When gaseous Fe(chd)(CO)3⁻ (doublet, rearranged, anion of: tricarbonyl(1,3-cyclohexadiene)iron) is calculated with ωB97X-D3(BJ), the net Hirshfeld charge on the Fe atom is -0.06 e and the Hirshfeld spin density on Fe is 0.99.